DFT results

According to HISS, Ta10BiSb in C2/m, no. 12 has a density of states within about 0.4 eV of the Fermi energy of 0.472 states/eV per atom.

According to HSE06, the (100) surface of YRh2As2 in P4/nmm (4.2 Å film) has a calculated band gap E_g of 0.0 eV.

According to rVV10, W4SiSe7 in Cm, no. 8 (far configuration) (remark: doubtful: the moment doesn't fit the electron count, so bands are partly filled on this k-mesh) has a total spin magnetic moment of the cell of 0.603 Bohr magnetons and a maximum site-projected spin moment of 0.079 Bohr magnetons.

At the HSE06 level, the Ti3Pd3Ge2Si(10-10) surface in P-62m, no. 189 (d_slab = 22.6 Å) shows a density of states within about 0.2 eV of the Fermi energy of 0.317 states/eV per atom.

According to r2SCAN+rVV10, a Mn substitutional on Cu (Mn_Cu) in copper iron tin sulfide in I-42m, no. 121 (site fraction 1/8) (remark: not the ground state; doubtful: it includes the strain energy of another functional's geometry) has a substitution energy of -0.4 eV.

At the PBEsol level, a P substitutional on O (P_O) (6-fold site) in SrCu2O3 in Cmmm, no. 65 (site fraction 1/18) shows a substitution energy of 4.9 eV.

According to r2SCAN, the La2Cu2Ga(101) surface in P4/mbm, no. 127 (d_slab = 3.5 Å) has an electron work function of 2.7 eV.

At the PBEsol+D3(BJ) level, a neutral vacant O site (Va_O) (6-fold site) in BaMgLa2O5 in Immm, no. 71 (calculated in a cell of 45 atoms) shows a total spin magnetic moment of the cell of 0.000 Bohr magnetons and a maximum site-projected spin moment of 0.000 Bohr magnetons.

According to PBEsol, a Zn substitutional on Ga (Zn_Ga) in Sr5Ga2Bi in Fmmm, no. 69 (site fraction 1/8) has a lattice constant a of 11.96 Å, a unit-cell edge length b of 12.01 Å, a cell length c of 15.43 Å, a mean distance between the dopant and the closest atom of 2.533 Å and a change in cell volume per atom of 0.138 %.

According to r2SCAN, an I substitutional on Se (I_Se) (next to 1 Pt and 2 Ti) in TiPtS2Se2 in Pm, no. 6 (site fraction 1/8) (remark: doubtful: it includes the strain energy of another functional's geometry) has a substitution energy of 0.4 eV.

According to HSE06, the BaZn2AlSn(100) surface in I4mm, no. 107 (d_slab = 6.9 Å) has a density of states within about 0.2 eV of the Fermi energy of 0.360 states/eV per atom.

At the r2SCAN+SOC level, Au substituting for Pt in PtAg2Cu3 in Cm (1 in 9) shows a density of states within about 0.4 eV of the Fermi energy of 0.318 states/eV per atom.

At the HSE06+D3 level, LiH4PCO3 in P2_1/c, no. 14 shows a calculated band gap E_g of 7.6 eV.

At the PET-OMat-S (machine-learned potential) level, Nb4Ag3 in P6/mmm, no. 191 shows a V/N of 18 Å^3/atom.

According to HSE06, a neutral vacant Zn site (Va_Zn) in La5Ag2Zn in I4/mcm, no. 140 (vs. pure elements, 32 atoms/cell) (remark: doubtful: it includes the strain energy of another functional's geometry) has an E_form of 1.1 eV.

According to PBEsol, the Sr3SSe2(11-20) surface in P-3m1, no. 164 (d_slab = 6.5 Å) has an ionization potential (IP) of 3.8 eV.

At the r2SCAN level, a sheet of CrGaSe3 in P21/m (1 layer) (remark: doubtful: it includes the strain energy of another functional's geometry) shows a formation energy per atom of -0.7 eV atom⁻¹.

According to r2SCAN, a Sc substitutional on Zr (Sc_Zr) (next to 1 Al, 12 Ni and 3 Zr) in Zr3Ni8Al in Cm, no. 8 (site fraction 1/9) has a lattice constant a of 8.353 Å, a unit-cell edge length b of 4.823 Å, a cell length c of 8.367 Å, a ⟨d_NN⟩ (dopant site, 16-fold coordination) of 2.881 Å and a change in cell volume per atom of -0.272 %.

At the PET-OMAD-S (machine-learned potential) level, RuPdSb in F-43m, no. 216 shows a V/N of 18 Å^3/atom.

According to PBEsol, a neutral Pd vacancy in La3Pd in Cmcm (24-atom cell, Pd-rich) has an E_form of 1.9 eV.

At the r2SCAN+rVV10 level, a neutral vacant N site (Va_N) (next to 6 Cr) in Mo3Cr2N5 in P-6m2, no. 187 (calculated in a cell of 40 atoms) shows a density of states within about 0.4 eV of the Fermi energy of 0.580 states/eV per atom.

According to HISS, a Br substitutional on B (Br_B) in Nb3B2 in P4/mbm, no. 127 (site fraction 1/12) has a density of states within about 0.4 eV of the Fermi energy of 0.224 states/eV per atom.

At the HSE06 level, ordered Si3.5Ge2.5C in C2, no. 5 shows a calculated largest gap near E_F of 1.022 eV and a calculated energy gap between occupied and unoccupied states of 1.022 eV.

At the r2SCAN level, the (010) surface of Nb3As2P in Imm2 (15.2 Å film) shows an electron work function of 4.7 eV.